crystal  system  theory  remark  optical permittivity along a  optical permittivity along b  optical permittivity along c
perovskite SrHfO3 with 1 Cd for Sr in 8 formula units  stress-free, space group P-4m2, pseudocubic axes a ≤ b ≤ c  GGA-PBEsol  the same calculation in PBEsol on the r2SCAN+rVV10 structure missed its lab check  4.50  4.50  4.63